First-principles data

crystal & system & theory & remark & A$_{iso}$(¹⁷⁷Hf) [MHz] & ¹⁷⁷Hf anisotropic hyperfine parameter b (A∥ = a + 2b) [MHz] \\
\hline
monoclinic HfO$_{2}$ & niobium–nitrogen defect pair (NbHf–NO), charge +1, spin 1/2, on the O site with 3 Hf at a mean 2.08 Å, about C1 symmetry, nucleus: Hf with 6 O at 2.02 to 2.25 Å and 1 N at 2.23 Å, 2.23 Å from the atom with the most spin & DD-PBE0 on HSE06 geometries & hardly checked against measurements for such a metal; this charge is never the stable one; the isotropic part lacks core polarization & -15.1 & -0.56 \\